Computed values

α-K2CO3 (P63/mmc, no. 194)
functional: PBE
lowest optical phonon frequency at Γ (imaginary shown as negative): 44.06 cm⁻¹
mean clamped-ion dielectric constant: 2.260
directionally averaged long-wavelength refractive index: 1.503
extraordinary minus ordinary refractive index: -0.140
experiment: K2CO3 (monoclinic): refractive index = 1.531 (at 589 nm, single value listed)

CaCO3 (Pnma, no. 62), +1.6% biaxial strain in the (001) plane
functional: r2SCAN
strain energy: 1.575 meV per atom
mean in-plane stress σ∥ (positive = tensile): 1.407 GPa

HfSSe (R3m), on the lattice of MoSSe
functional: LDA
density of states within about 0.2 eV of the Fermi energy: 0.619 states/eV per atom
Fermi velocity averaged over the Fermi surface: 3.075 10⁵ m/s

SnGeBi4Te8, sheet
functional: HSE06
conduction band minimum below the vacuum level: 4.2 eV